{"formula": "ordered Cs0.5K1.5ZnSe2", "sg": "Cm", "xc": "hybrid DFT (HSE06)", "calculated band gap [eV]": 3.09}
{"formula": "Pb2CrSbO6", "sg": "C2/m", "xc": "DFT-PBEsol", "elastic Debye temperature [K]": 390.6}
{"formula": "Ti4AgZn", "sg": "P4/mmm", "xc": "DFT (r2SCAN)", "formation energy [eV per atom]": -0.12}
{"formula": "Ta2WRu2", "sg": "I4mm", "case": "lattice parameters set to Ta2WMo2 values", "xc": "WC", "density of states within about 0.2 eV of the Fermi level [states/eV per atom]": 1.423}
{"formula": "PtCuAl2", "sg": "Fm-3m", "xc": "DFT-PBEsol", "bulk modulus [GPa]": 170}
{"formula": "BaSrCa2As2O", "sg": "I4mm", "xc": "DFT-PBEsol", "remark": "doubtful", "mean electronic relative permittivity": 8.713, "long-wavelength refractive index (mean over directions)": 2.952}
{"formula": "ZrVBr6", "sg": "P-31m", "xc": "HSE06+D3(BJ)", "calculated band gap [eV]": 2.38}
{"formula": "FePt2Ni", "sg": "P4/mmm", "xc": "HSEsol", "calculated band gap [eV]": 0.00}
{"formula": "CdHgSTe", "sg": "R3m", "xc": "HISS", "remark": "doubtful: the gap is so narrow that the bands may be inverted", "mean electron effective mass [electron masses]": 0.06}
{"formula": "Hf2V3Co", "sg": "R-3m", "case": "-1% [11-20] uniaxial strain", "xc": "DFT (r2SCAN)", "mean transverse strain [%]": 0.339}
{"formula": "ordered Sc2Hf0.5Ti0.5In3", "sg": "I4/mmm", "case": "+2.25% biaxial strain parallel to (001)", "xc": "PET-OMat-S (machine-learned potential)", "remark": "without LO-TO splitting", "highest zone-center phonon frequency [cm⁻¹]": 224}
{"formula": "Y4BiP2Se", "sg": "P2/m", "xc": "DFT-PBEsol", "density of states within about 0.2 eV of the Fermi level [states/eV per atom]": 0.279, "shear modulus (Hill average) [GPa]": 50.43, "Young's modulus (Hill average) [GPa]": 125.2, "Poisson's ratio (Hill average)": 0.241, "longitudinal speed of sound in a polycrystal [km/s]": 4.947, "transverse speed of sound in a polycrystal [km/s]": 2.890}
{"formula": "Pd2Cu2InSn", "sg": "I4mm", "xc": "PBEsol+SOC", "density of states within about 0.2 eV of the Fermi level [states/eV per atom]": 0.412}
{"formula": "w-AlN", "xc": "hybrid DFT (HSE06)", "calculated band gap [eV]": 5.62, "measured": "band gap 6.02 eV (wurtzite, 298 K)"}
{"formula": "Pb3CdSTe3", "sg": "R3m", "xc": "optB86b-vdW", "calculated smallest direct gap [eV]": 0.722}
{"formula": "Nb3C2", "sg": "P-3m1", "xc": "vdW-DF3-opt2", "density of states within about 0.2 eV of the Fermi level [states/eV per atom]": 0.573}